First-principles data

reaction cyclo[CH(CH2CH3)CH2CH2CH2CH2]* → cyclo[C(CH2CH3)CH2CH2CH2CH2]* + H* on Si-terminated CoSi2(111) / harmonic transition-state theory on r2SCAN+rVV10//rev-vdW-DF2 (remark: the same calculation in rev-vdW-DF2 missed its lab check on barriers) / log10 of the forward rate constant in s⁻¹ (200 °C) 2.0 / log10 of the forward rate constant in s⁻¹ (300 °C) 3.8 / log10 of the forward rate constant in s⁻¹ (400 °C) 5.1 / log10 of the backward rate constant in s⁻¹ (300 °C, per site at unit coverages) 3.0 / log10 of the reaction probability per collision from the gas (300 °C) -8.5
O in-diffusion at Al/Co-terminated CoAl(110), O coverage 10.3 nm⁻² (7 per cell), least strongly bound atom, lowest-energy adsorption site → lowest-energy subsurface site (depth ≤ 2.15 Å), others stay on the surface / r2SCAN+rVV10 on rescaled rev-vdW-DF2 geometries (remark: not checked against measurements; the slab may have a lower magnetic state; magnetic, but relaxed without spin) / overall barrier (without zero-point energy) 1.46 eV
Si(100)-(2×1), with one F on each dimer atom, recoil ejection of F from the surface, kick along the outward normal to the F atom, which has 1 F-Si bond to the surface and is outermost, 1.18 nm² cell at 0 K / r2SCAN molecular dynamics (remark: not checked against measurements) / outward kinetic energy left to the F once it has escaped (estimated after a recoil of 6.914 eV) 0.19 eV / outward kinetic energy left to the F once it has escaped (estimated after a recoil of 8.305 eV) 1.87 eV
α-cristobalite SiO2(101) at a coverage of 4.9 Cl/nm², recoil ejection of O from the surface, O knocked outward at 0° to the surface normal, starting 1.87 Å below the highest atom, 2 O-Si bonds to the substrate, 1.63 nm² supercell at 0 K / r2SCAN (remark: not checked against measurements) / frozen-atom removal energy (to take neutral O far away with every atom frozen) 9.39 eV
the gas-phase dissociative ionization e⁻ + SiCl(OH) → Si(OH) + Cl⁺ + 2 e⁻ / B2GP-PLYP-D3(BJ)//ωB97X-D3(BJ) (remark: not checked against measurements) / thermochemical threshold energy at 0 K 17.46 eV
an extra Ba atom in hydrogenated amorphous silicon carbonitride (SiCN:H) with 39% H, charge +1, Fermi level at mid-gap, mean over cells' lowest sites / DD-PBE0 on r2SCAN geometries (remark: not checked against measurements; the glass is a bond-switching model; charge or spin leaves the guest in some cells; the glass settled further in some cells) / solution energy (against a free Ba atom) -1.83 eV
a-In–Ga–Zn–O with cation ratio In:Ga:Zn = 3:2:1, O atom (bonded to 1 In and 2 Ga; 3.47 Å from the defect) at interstitial H (charge +1; as a hydroxyl; nearest metals Ga at 2.4 Å, Zn at 2.5 Å, Ga at 3.1 Å, In at 3.2 Å and Zn at 3.7 Å) / LAK on r2SCAN geometries (remark: such values missed their lab check; a learned potential made the glass) / quadrupole coupling C_Q of ¹⁷O 5.83 MHz
(-111)-oriented monoclinic HfO2 after surface hydroxylation (2.3 × 10¹⁴ terminal and 2.3 × 10¹⁴ bridging OH groups/cm²), surface O atom (bonded to H and 2 Hf, and to Hf of the adsorbate; donating an H bond to O; 0.5 Å below the adsorbate-free surface's top heavy atom) beside intact adsorbed Hf(MeCp)2Me(OMe), adsorption density 0.76 nm⁻² / PBEsol ΔSCF on r2SCAN+rVV10 geometries (remark: its lab check passed, but had no case like this) / core-level O 1s binding energy (from the vacuum level of the adsorbate-free surface, calibrated to one measured line) 536.15 eV / core-level O 1s binding-energy shift (relative to the substrate's own line) 0.81 eV
interstitial oxygen in amorphous InGaZnO4, at a site where it rests at charge 0 as a peroxide ion, with O bonded to Ga at 1.94 Å, In at 2.21 Å, and O bonded to In at 2.10 Å, Zn at 2.17 Å, Fermi level at the conduction band minimum, against ½O2 / r2SCAN (remark: a learned potential made the glass; not checked against measurements, and a related check on crystals missed; one site in one model) / formation energy (charge 0) 0.84 eV / formation energy (charge -2) -1.29 eV
hydrogenated amorphous silicon carbonitride (a-SiCN:H, 39 at.% H, Si36N22C28H54 cell), reaction Si-N + H2O → Si-OH + H-N of one molecule with one Si-N bond, single site chosen for a low-energy product: bond length 1.79 Å, Si under attack bound to 4 N, departing N bound to 3 Si with angles of 112° and 127° to that bond / r2SCAN+rVV10 (remark: the glass is a bond-switching model) / zero-point correction to the energy of the molecule beside the bond before it reacts (relative to the free gas and the empty glass) 0.10 eV / zero-point correction to the transition-state energy (relative to the free gas and the empty glass) 0.01 eV / zero-point correction to the reaction energy (from the free gas and the empty glass) 0.11 eV
amorphous Al2O3 with 7.2 OH per nm², reaction Si(nPr)Cl3 → SiC3H7Cl2* + Cl* (Si(nPr)Cl3 = trichloro(propyl)silane), 1.11 nm² cell, gas at 10 Pa / transition-state theory on HSE06-D3(BJ)//r2SCAN+rVV10 (remark: r2SCAN+rVV10 missed its lab check on sticking probabilities; includes a surface proton's move; one patch of a glass that a learned potential made; other bonds change too; the product can fall back, so it assumes a further step that takes 1 s; the slab has a lower form; with estimated vibrations) / log10 of the net rate per site in s⁻¹, ignoring competing reactions (150 °C) 2.9 / log10 of the net rate per site in s⁻¹, ignoring competing reactions (250 °C) 0.6 / log10 of the net rate per site in s⁻¹, ignoring competing reactions (350 °C) -1.9 / log10 of the net rate per site in s⁻¹, ignoring competing reactions (450 °C) -3.7
undercoordinated Si atom with three O neighbours near the interface in model 3 of SiO2 on Si(001), 3.6 Å into the amorphous SiO2 from interface 2, total charge 0, reaction: Si• + HF → Si-F + H / LC-ωPBE (remark: one path at one site in one model; the released atom ends up bonded, not free; not checked against measurements) / energy of the initial state relative to the neutral dangling bond alone and HF in the gas -0.29 eV / reaction energy from separated reactants to separated products -1.07 eV